DFT results

We ran r2SCAN on Y3Mo deposited on amorphous hafnium oxide (remark: a learned potential made the glass) and found that its metal work function after separation from the dielectric is 2.999 eV.
When crystalline Ta3NbC4 deposited on amorphous zirconia, interfacial oxygen 4.5 nm⁻² is calculated with r2SCAN (remark: a learned potential made the glass), the metal work function after separation from the dielectric is 5.210 eV.
When crystalline Ta3WN4 deposited on amorphous zirconia, interfacial oxygen 2 nm⁻² is calculated with r2SCAN (remark: a learned potential made the glass), the metal work function after separation from the dielectric is 5.701 eV and the work of separation W_sep without relaxation is 2.217 J/m2.
We ran r2SCAN on tantalum deposited on amorphous zirconia (remark: a learned potential made the glass) and found that its metal work function after separation from the dielectric is 4.007 eV and its work of separation W_sep without relaxation is 4.045 J/m2.
When crystalline W3TaN4 deposited on amorphous hafnium silicate, interfacial oxygen 2 nm⁻² is calculated with r2SCAN (remark: a learned potential made the glass), the metal work function after separation from the dielectric is 5.730 eV and the work of separation W_sep without relaxation is 0.710 J/m2.
We ran r2SCAN on crystalline NbVN2 on amorphous Al2O3 (remark: a learned potential made the glass) and found that its metal work function after separation from the dielectric is 3.040 eV and its work of separation W_sep without relaxation is 1.422 J/m2.
We ran r2SCAN on crystalline HfMoN2 deposited on amorphous hafnium oxide, interfacial oxygen 4.5 nm⁻² (remark: a learned potential made the glass) and found that its metal work function after separation from the dielectric is 5.893 eV.
We ran r2SCAN on largely disordered Sr3Mo deposited on amorphous alumina, interfacial oxygen 4.5 nm⁻² (remark: a learned potential made the glass) and found that its metal work function after separation from the dielectric is 2.729 eV.
We ran r2SCAN on W3Ti deposited on amorphous alumina (remark: a learned potential made the glass) and found that its metal work function after separation from the dielectric is 3.867 eV and its work of separation W_sep without relaxation is 3.014 J/m2.
We ran r2SCAN on crystalline Hf3ZrN4 on amorphous HfSiO4 with 7 O/nm² between them (remark: a learned potential made the glass) and found that its metal work function after separation from the dielectric is 4.550 eV.
When Tl3W deposited on amorphous hafnium silicate is calculated with r2SCAN (remark: a learned potential made the glass), the metal work function after separation from the dielectric is 3.541 eV and the work of separation W_sep without relaxation is 0.236 J/m2.
When crystalline ruthenium deposited on amorphous hafnium silicate, interfacial oxygen 2 nm⁻² is calculated with r2SCAN (remark: a learned potential made the glass), the metal work function after separation from the dielectric is 5.261 eV and the work of separation W_sep without relaxation is 0.989 J/m2.
We ran r2SCAN on largely disordered MoSr deposited on amorphous zirconia, interfacial oxygen 2 nm⁻² (remark: a learned potential made the glass) and found that its metal work function after separation from the dielectric is 2.833 eV and its work of separation W_sep without relaxation is 3.437 J/m2.
When crystalline Ru3Zr on amorphous ZrO2 is calculated with r2SCAN (remark: a learned potential made the glass), the metal work function after separation from the dielectric is 3.888 eV and the work of separation W_sep without relaxation is 3.233 J/m2.
When AlPt deposited on amorphous hafnium oxide is calculated with r2SCAN (remark: a learned potential made the glass), the metal work function after separation from the dielectric is 4.385 eV and the work of separation W_sep without relaxation is 2.060 J/m2.
We ran r2SCAN on crystalline NbRu deposited on amorphous hafnium oxide, interfacial oxygen 7 nm⁻² (remark: a learned potential made the glass) and found that its metal work function after separation from the dielectric is 4.812 eV and its work of separation W_sep without relaxation is 2.592 J/m2.
We ran r2SCAN on largely disordered TiTl on amorphous HfO2 with 4.5 O/nm² between them (remark: a learned potential made the glass) and found that its metal work function after separation from the dielectric is 4.164 eV.
When crystalline RuW on amorphous Al2O3 with 2 O/nm² between them is calculated with r2SCAN (remark: a learned potential made the glass), the metal work function after separation from the dielectric is 5.015 eV and the work of separation W_sep without relaxation is 1.938 J/m2.
When largely disordered Cd3Ti deposited on amorphous hafnium silicate, interfacial oxygen 4.5 nm⁻² is calculated with r2SCAN (remark: a learned potential made the glass), the metal work function after separation from the dielectric is 4.494 eV.
When CdCr deposited on amorphous alumina is calculated with r2SCAN (remark: a learned potential made the glass), the metal work function after separation from the dielectric is 3.906 eV and the work of separation W_sep without relaxation is 0.848 J/m2.
When largely disordered BaRu on amorphous HfO2 is calculated with r2SCAN (remark: a learned potential made the glass), the metal work function after separation from the dielectric is 2.439 eV and the work of separation W_sep without relaxation is 2.724 J/m2.
We ran r2SCAN on largely disordered BaMg deposited on amorphous alumina, interfacial oxygen 2 nm⁻² (remark: a learned potential made the glass) and found that its metal work function after separation from the dielectric is 2.613 eV and its work of separation W_sep without relaxation is 2.272 J/m2.
We ran r2SCAN on MgZr on amorphous HfO2 (remark: a learned potential made the glass) and found that its metal work function after separation from the dielectric is 3.297 eV and its work of separation W_sep without relaxation is 2.052 J/m2.
We ran r2SCAN on V3Ir deposited on amorphous hafnium oxide (remark: a learned potential made the glass) and found that its metal work function after separation from the dielectric is 3.935 eV and its work of separation W_sep without relaxation is 3.433 J/m2.
When crystalline MoPd deposited on amorphous hafnium oxide, interfacial oxygen 7 nm⁻² is calculated with r2SCAN (remark: a learned potential made the glass), the metal work function after separation from the dielectric is 5.826 eV and the work of separation W_sep without relaxation is 2.341 J/m2.
We ran r2SCAN on largely disordered Mo3Sr on amorphous HfO2 with 7 O/nm² between them (remark: a learned potential made the glass) and found that its metal work function after separation from the dielectric is 3.101 eV.
When Ru3Mo deposited on amorphous hafnium oxide is calculated with r2SCAN (remark: a learned potential made the glass), the metal work function after separation from the dielectric is 4.283 eV and the work of separation W_sep without relaxation is 2.442 J/m2.
When BiHf deposited on amorphous zirconia is calculated with r2SCAN (remark: a learned potential made the glass), the metal work function after separation from the dielectric is 3.723 eV and the work of separation W_sep without relaxation is 1.830 J/m2.
We ran r2SCAN on crystalline ScZrC2 deposited on amorphous zirconia, interfacial oxygen 4.5 nm⁻² (remark: a learned potential made the glass) and found that its metal work function after separation from the dielectric is 4.787 eV.
We ran r2SCAN on crystalline Ti3AlN4 deposited on amorphous alumina, interfacial oxygen 7 nm⁻² (remark: a learned potential made the glass) and found that its metal work function after separation from the dielectric is 5.990 eV.
We ran r2SCAN on largely disordered BaNb deposited on amorphous hafnium oxide, interfacial oxygen 2 nm⁻² (remark: a learned potential made the glass) and found that its metal work function after separation from the dielectric is 2.399 eV and its work of separation W_sep without relaxation is 2.464 J/m2.
We ran r2SCAN on crystalline Os3Mo deposited on amorphous alumina, interfacial oxygen 4.5 nm⁻² (remark: a learned potential made the glass) and found that its metal work function after separation from the dielectric is 5.477 eV and its work of separation W_sep without relaxation is 1.822 J/m2.